Q: What does r2SCAN+rVV10 give for a free-standing (101) film of 8 cation layers cut from polar orthorhombic (Pca21) ZrO2 (polar axis c, at -1.5% biaxial strain, with 1 × (OH⁻ added on the positive face and H⁺ added on the negative face) per 36 Å² cell) (remark: not checked against measurements)?
A: The interlayer relaxation between cation layers 1 and 2 relative to the bulk (numbered from the positive polar surface) is -8.4 %, the interlayer relaxation between cation layers 2 and 3 relative to the bulk (numbered from the positive polar surface) is -0.4 %, the interlayer relaxation between cation layers 3 and 4 relative to the bulk (numbered from the positive polar surface) is 0.0 %, the interlayer relaxation between cation layers 4 and 5 relative to the bulk (numbered from the positive polar surface) is 0.2 %, the interlayer relaxation between cation layers 5 and 6 relative to the bulk (numbered from the positive polar surface) is -1.5 % and the interlayer relaxation between cation layers 6 and 7 relative to the bulk (numbered from the positive polar surface) is 4.6 %.

Task: estimate the DFT (r2SCAN) result for an O atom (bonded to 1 In and 3 Zn; 2.62 Å from the defect) at an O vacancy holding two H (charge 0; as two H on metals; the missing O was bonded to 2 In and 1 Ga; nearest metals Ga at 1.8 Å, In at 2.1 Å, Zn at 3.0 Å, In at 3.2 Å and Zn at 3.4 Å) in amorphous In-Ga-Zn oxide (In:Ga:Zn = 5:1:6) (remark: such values missed their lab check; a learned potential made the glass; includes a lasting rearrangement of the glass).
Answer: ¹⁷O C_Q -3.23 MHz and η (EFG) 0.62

Q: What does r2SCAN + transition-state theory with r2SCAN vibrations give for a single Si vacancy at the mixed Ru/Si-terminated RuSi(110) surface (CsCl type) (unreconstructed surface) (remark: this method missed its lab check on pure metals' adatoms)?
A: The base-10 logarithm of the defect diffusion coefficient (cm²/s) parallel to [001] at 300 °C is -8.4, the log10 of the surface diffusion coefficient for mass transport times layer thickness, δD_s in cm³/s, at 100 °C along [001] for the stoichiometric crystal is -52.2, the log10 of the surface diffusion coefficient for mass transport times layer thickness, δD_s in cm³/s, at 300 °C along [001] for the stoichiometric crystal is -37.5 and the log10 of the surface diffusion coefficient for mass transport times layer thickness, δD_s in cm³/s, at 400 °C along [001] for the stoichiometric crystal is -33.4.

Q: What does ωB97M-V//ωB97X-D3(BJ) give for gaseous Zn(SiCl3)Cl (name: chloro(trichlorosilyl)zinc) (remark: not checked against measurements)?
A: The first vertical ionization energy is 10.57 eV, the first adiabatic ionization energy is 9.95 eV, the vertical first electron affinity is 0.15 eV, the EA (adiabatic) is 1.30 eV and the anion vertical detachment energy is 2.43 eV.